At the DFT-PBEsol level, Sr2Ir3Au (R-3m) (remark: doubtful) shows a basal-plane ρe-ph at 300 K of 117.5 uOhm cm, a c-axis resistivity due to electron-phonon scattering at 300 K of 203.2 uOhm cm, a λep of 1.346 and an electron mean free path (EMFP) at 300 K of 1.404 nm.